formula & space group & theory & electron band mass [m₀] \\
\hline
Ba2CaTe3 & P-3m1 & PBEsol & 0.35 \\
PbMg3SrN4 & Cm, no. 8 & MS-PBEl & 0.14 \\